| formula | space group | case | theory | remark | result |
|---|---|---|---|---|---|
| MgZnSe2 | P-4m2, no. 115 | Cd incorporated on the Mg sublattice (Cd(Mg)), ordered phase of the alloy | r²SCAN+rVV10 | - | QTAIM charge of the Cd atom with the defect in the 0 charge state 0.80 e |
| HfZrO4 (hafnium zirconate) | P2_1, no. 4 | Cd incorporated on the Hf sublattice (Cd(Hf)), ordered phase of the alloy | r²SCAN | this charge state isn't settled | QTAIM charge of the Cd atom with the defect in the +1 charge state 1.40 e |